DFT-r2SCAN run on IrHfBiO6 (No. 163), calculated at 300 K finished: lattice thermal conductivity = 2.2 W/(m K), isotopically pure lattice thermal conductivity = 2.2 W/(m K), lattice thermal conductivity in 100 nm grains = 1.8 W/(m K), lattice thermal diffusivity = 0.90 mm²/s, isochoric heat capacity = 2.47 MJ/(m³ K), heat capacity weighted anharmonic linewidth percent of frequency = 2.8
DFT-r2SCAN run on YCuSnSe3 (P21/m), at 300 K finished: lattice thermal conductivity = 1.2 W/(m K), isotopically pure lattice thermal conductivity = 1.2 W/(m K), lattice thermal conductivity in 100 nm grains = 0.94 W/(m K), lattice thermal diffusivity = 0.73 mm²/s, isochoric heat capacity = 1.63 MJ/(m³ K), heat capacity weighted anharmonic linewidth percent of frequency = 5.0
r²SCAN+rVV10 run on VCr3GaTe8 (No. 160), calculated at 300 K (remark: metallic, and in good metals electrons carry most of the heat; the lattice part leaves out scattering by electrons, so may be too high) finished: lattice thermal conductivity = 1.4 W/(m K), isotopically pure lattice thermal conductivity = 1.4 W/(m K), lattice thermal conductivity in 100 nm grains = 0.97 W/(m K), lattice thermal diffusivity = 0.92 mm²/s, isochoric heat capacity = 1.48 MJ/(m³ K), heat capacity weighted anharmonic linewidth percent of frequency = 1.8
r²SCAN+rVV10 run on Rb2SiAs2 (No. 72), calculated at 600 K finished: lattice thermal conductivity = 0.75 W/(m K), isotopically pure lattice thermal conductivity = 0.76 W/(m K), lattice thermal conductivity in 100 nm grains = 0.66 W/(m K), lattice thermal diffusivity = 0.58 mm²/s, isochoric heat capacity = 1.29 MJ/(m³ K), heat capacity weighted anharmonic linewidth percent of frequency = 5.9